Cu7Si (space group Fm-3m) / WC / formation energy -0.1 eV per atom
Ga$_3$AlN$_2$SbP (space group Cm, no. 8) / r2SCAN-L / volume 17 Å³ per atom
Co$_4$PtNi (space group P6/mmm, no. 191) / hybrid DFT (HSE06) / magnetic moment 1.5 μB per atom
MgBeSe2 (space group Pmc21) / DFT-PBEsol / highest zone-centre vibration of the computed cell 518.4 cm⁻¹ / energy of mixing from MgSe and BeSe in the P63mc structure 51.44 meV/atom
Cs$_4$BeAs$_2$ (space group R$\bar{3}$m, no. 166), on the lattice of Cs4BeP2 / DFT-PBEsol / static dielectric constant 9
In$_5$N$_2$As$_2$Sb (space group R3m, no. 160) / PET-OMAD-S (machine-learned potential) / bulk modulus 64 GPa
ordered NaSn$_{0.5}$Ge$_{0.5}$Cl$_3$ (space group R3, no. 146) / vdW-DF / hole mass (harmonic mean over directions) 0.919 m_e / energy of mixing from NaGeCl3 and NaSnCl3 in the R3c structure 4.365 meV/atom
Cs$_2$KAl$_3$Bi$_3$H$_3$ (space group R3, no. 146) / TM / hole mass (harmonic mean over directions) 0.121 m_e
La$_2$AgZn$_3$ (space group Cm, no. 8) / DFT (r2SCAN) / calculated band gap 0.0 eV
SiF4 (space group I-43m), at 8 GPa / HSE06+D3 (remark: without LO-TO splitting) / highest zone-center phonon 995 cm⁻¹
SrGa$_2$Si$_2$ (space group P$\bar{3}$m1, no. 164) / DFT-PBEsol / formation energy -0.3 eV per atom
MgTa$_2$Ti (space group P4/mmm, no. 123) / DFT (r2SCAN) / density 9.822 g/cm³ / mean distance to the nearest neighbour 2.796 Å / lattice constant a 2.796 Å / lattice constant c 9.390 Å / mean distance from the Ta site to its 12 nearest neighbours 2.978 Å